Calculated properties

Formula & Case & Functional & Remark & Lower estimate of log10 of the relative uptake rate, Mo(110) vs. ZrO2, at T = 150 °C & Lower estimate of log10 of the relative uptake rate, Mo(110) vs. ZrO2, at T = 250 °C & Lower estimate of log10 of the relative uptake rate, Mo(110) vs. ZrO2, at T = 350 °C & Maximum log10 ratio of uptake rates, Mo(110) over ZrO2, at 150 °C (upper bound) & Maximum log10 ratio of uptake rates, Mo(110) over ZrO2, at 250 °C (upper bound) & Maximum log10 ratio of uptake rates, Mo(110) over ZrO2, at 350 °C (upper bound) \\
\hline
bare Mo(110) versus hydroxylated monoclinic ZrO2(-111), with 4.5 bridging OH per nm² & initial uptake of Mo(CO)6 with no inhibitor, precursor at 10 Pa & transition-state theory on rev-vdW-DF2//r2SCAN+rVV10 (no better than guessing on published processes) & this method missed its lab check on sticking probabilities; first steps on ideal surfaces, not a film's selectivity; the limits are for a further step that takes 1 s or no time; this approach missed its lab check on selectivity; uptake on Mo(110) may be too high & 9.8 & 8.8 & 8.1 & 12.1 & 10.7 & 9.6 \\